## TiAg<sub>3</sub>La<sub>2</sub>Ca<sub>3</sub>F<sub>18</sub> (P1)
PBE0 results
mean atomic volume: 13.3 Å³/atom

## MgCuAgSiTe<sub>4</sub> (I-4), carriers: holes
HSE06 with spin-orbit coupling where it matters, at 300 K results
HSE06 density-of-states hole mass m<sub>dh</sub>: 0.53 m_e

## MoB<sub>3</sub>(10-12) (R-3m)
PBEsol results
surface formation energy: 3.28 J m-2

## TiNa<sub>2</sub>P<sub>2</sub>(010) (Ibam), against: CdTe
band alignment (HSE06, as a correction to r2SCAN+rVV10) results
HSE06 conduction band offset relative to CdTe for the most stable surface: 1.32 eV
hole barrier height Φ<sub>h</sub> from CdTe (HSE06, most stable facet): -2.00 eV
HSE06 limiting barrier height for carriers from CdTe: -2.00 eV

## AlNaTe<sub>3</sub>(100) (P2<sub>1</sub>/c)
r2SCAN+rVV10 results
electron affinity (semilocal DFT): 3.96 eV
semi-local DFT ionization potential (IP): 5.13 eV

## La3BiCu2O8 (P4mm), (101) surface
r2SCAN results
surface formation energy: 0.91 J m-2

## Mg4SiS6 (Cc)
r2SCAN+rVV10 results
mean atomic volume: 21.2 Å³/atom

## HgSm<sub>2</sub>O<sub>4</sub> (C2/m)
HSE06 results
remark: 4f levels left out
calculated minimum direct band gap: 3.84 eV
calculated band gap in the presence of spin-orbit coupling: 3.74 eV

## RuGa<sub>11</sub>Se<sub>30</sub> (P1)
r2SCAN+rVV10 results
remark: the magnetic order is undecided
magnetic moment per atom: 0.02 μB/atom

## BiMgBaF (P4/nmm), Rb<sub>Ba</sub> center
the study of a defect (r2SCAN+rVV10, against HSE06's band edges) results
mid-gap defect formation energy in the most favourable chemical-potential limit: 0.56 eV

## InNiMg(111) (Fddd), no spin
r2SCAN results
surface formation energy: 1.13 J m-2

## NdMnO4 (I41/amd)
r2SCAN results
remark: 4f moments left out
magnetic moment per atom: 0.00 μB/atom

## Y16TiRh15 (Fm-3m)
r2SCAN results
calculated bandgap: 0.00 eV

## ordered RhIn<sub>0.2</sub>Al<sub>0.8</sub> (P4/mmm)
r2SCAN results
G-modulus: 103 GPa
Young's modulus E: 264 GPa

## Mo<sub>2</sub>FeCsO<sub>8</sub> (P-3m1)
r2SCAN+U results
remark: the magnetic order is undecided
magnetic moment per atom: 0.00 μB/atom

## Cu<sub>2</sub>Te<sub>3</sub> (C2/m)
r2SCAN+rVV10 results
magnetic moment per atom: 0.00 μB/atom

## MgGeP2 (I-42d)
HSE06+D3 results
calculated bandgap: 2.00 eV
experimental value: MgGeP2 (sphalerite, F-43m): band gap 2.0 eV

## Mg5Te4Se (P3m1), Sb on Te's site
r2SCAN+rVV10, against HSE06's band edges results
donor ionization energy: 2.39 eV
acceptor ionisation energy (E<sub>A</sub> − E<sub>V</sub>): 1.13 eV
min(E<sub>T</sub> − E<sub>V</sub>, E<sub>C</sub> − E<sub>T</sub>) for the deepest defect level: 1.13 eV

## V<sub>2</sub>GaK<sub>3</sub>O<sub>8</sub>(0001) (P-3m1)
HSE06, as a correction to r2SCAN+rVV10 results
remark: about 0.5 eV more on a face of like energy; the crystal distorts in a learned potential
IP (HSE06): 6.99 eV
EA (HSE06, most stable surface): 2.01 eV

## Hf3B2 (P4/mbm)
r2SCAN results
largest atomic magnetic moment: 0.12 Bohr magnetons
saturation magnetization: 0.07 T
Fermi-level spin polarization magnitude: 11 %

## La2Cu2Ag (Cmmm)
r2SCAN results
E<sub>form</sub>: -0.22 eV atom⁻¹

## Fe<sub>4</sub>MnSiB<sub>2</sub>(211) (I4/mcm)
r2SCAN results
surface formation energy: 2.42 J m-2

## chalcopyrite LiInTe2 (I-42d)
r2SCAN+rVV10 results
lowest antisite pair formation energy: 0.93 eV

## AgC<sub>2</sub>N<sub>3</sub> (P3<sub>1</sub>21), H<sub>i</sub> center
the study of a defect (r2SCAN+rVV10, against HSE06's band edges, with one trapped carrier's self-interaction removed) results
mid-gap defect formation energy in the most favourable chemical-potential limit: 1.60 eV